Calculations on tetragonal AuNiNbTi (P4mm) with r²SCAN yield an interband ε2 (0.5 eV) of 10, an interband ε2 (0.75 eV) of 34, an interband ε2 (1 eV) of 40, an interband ε2 (1.25 eV) of 27, an interband ε2 (1.5 eV) of 28 and an interband ε2 (2 eV) of 32. With r²SCAN, we obtain for tetragonal Ni9Cr2Sb (P4/mmm) an interband ε2 (0.5 eV) of 94, an interband ε2 (0.75 eV) of 56, an interband ε2 (1 eV) of 44, an interband ε2 (1.25 eV) of 40, an interband ε2 (1.5 eV) of 46 and an interband ε2 (2 eV) of 27. With r²SCAN, we obtain for tetragonal Al3Pt2Ir (P4/mmm) an interband ε2 (0.5 eV) of 57, an interband ε2 (0.75 eV) of 23, an interband ε2 (1 eV) of 20, an interband ε2 (1.25 eV) of 17, an interband ε2 (1.5 eV) of 11 and an interband ε2 (2 eV) of 8.6. With r²SCAN, we obtain for tetragonal Au2PdMn (P4/mmm) an interband ε2 (3 eV) of 13 and an interband ε2 (5 eV) of 4.9. With r²SCAN, we obtain for tetragonal Ga2CuIr4Ni (P4/mmm) an interband ε2 (0.5 eV) of 30, an interband ε2 (0.75 eV) of 43, an interband ε2 (1 eV) of 33, an interband ε2 (1.25 eV) of 23, an interband ε2 (1.5 eV) of 22 and an interband ε2 (2 eV) of 22. Calculations on ZrNiCu (Cmcm) with r²SCAN yield an interband ε2 (3 eV) of 14 and an interband ε2 (5 eV) of 9.8. Calculations on HoMo6Se8 (R-3) with r²SCAN yield an interband ε2 (3 eV) of 13 and an interband ε2 (5 eV) of 13. Calculations on Ti4Fe (I4/mmm) with r²SCAN yield an interband ε2 (3 eV) of 20 and an interband ε2 (5 eV) of 7.7. Calculations on tetragonal Sn5PdLa (P4/mmm) with r²SCAN yield an interband ε2 (3 eV) of 14 and an interband ε2 (5 eV) of 5.6. Calculations on cubic GaIrRhFe (F-43m) with r²SCAN yield an interband ε2 (3 eV) of 20 and an interband ε2 (5 eV) of 7.1. With r²SCAN, we obtain for tetragonal AlAuSc2C (P4/mmm) an interband ε2 (0.5 eV) of 32, an interband ε2 (0.75 eV) of 32, an interband ε2 (1 eV) of 35, an interband ε2 (1.25 eV) of 20, an interband ε2 (1.5 eV) of 15 and an interband ε2 (2 eV) of 13. Calculations on monoclinic Ag5Cu2Ca4 (P2/m) with r²SCAN yield an interband ε2 (3 eV) of 4.3 and an interband ε2 (5 eV) of 3.1. With r²SCAN, we obtain for tetragonal BiGaPd5 (P4/mmm) an interband ε2 (3 eV) of 11 and an interband ε2 (5 eV) of 5.8. Calculations on hexagonal RhZrGe (P-62m) with r²SCAN yield an interband ε2 (0.5 eV) of 43, an interband ε2 (0.75 eV) of 26, an interband ε2 (1 eV) of 23, an interband ε2 (1.25 eV) of 26, an interband ε2 (1.5 eV) of 25 and an interband ε2 (2 eV) of 19. Calculations on tetragonal Rh2MgLa2 (P4/mbm) with r²SCAN yield an interband ε2 (0.5 eV) of 67, an interband ε2 (0.75 eV) of 41, an interband ε2 (1 eV) of 40, an interband ε2 (1.25 eV) of 34, an interband ε2 (1.5 eV) of 34 and an interband ε2 (2 eV) of 22. With r²SCAN, we obtain for hexagonal HfNi2Ge (P6_3/mmc) an interband ε2 (3 eV) of 12 and an interband ε2 (5 eV) of 13.